r²SCAN gives a neutral vacant S site in monoclinic In6S7 (hexaindium heptasulfide) [P2_1/m, #11] a M_tot(with vacancy) − M_tot(pristine) of 0.00 μ_B.
r²SCAN gives tetragonal Ac3VN5 [I4/mcm, #140] a G of 58 GPa and an elastic modulus (E) of 150 GPa.